DFT results

[RPBE ΔSCF on r2SCAN+rVV10 geometries] pristine RuAl (110) facet, Br atom (in Br3Ti; bonded to Ti, and to Ru of the surface; one of 3 alike) of reacted TiBr4 (split into Br3Ti (on Al and Ru) and Br (on Ru)), coverage 1.00 × 10¹⁴ cm⁻² (remark: not checked against measurements; other products may be lower): core-level Br 3d5/2 binding-energy shift (relative to Br bonded to Ti in gaseous TiBr4, after adding the adsorbate-free surface's work function) = -2.19 eV